Simulation summary

crystal	symmetry	system	functional	remark	density of states within about 0.4 eV of the Fermi energy [states/eV per atom]
InAg$_7$O$_4$	C2/m, No. 12	+2.25% biaxial strain in the (001) plane	DFT (PBE)	doubtful: the average over energy may be far from the value at the Fermi level itself, and can even change the other way	0.090
CdSb$_4$	P2$_1$/c, No. 14	-	DFT (PBE)	-	0.211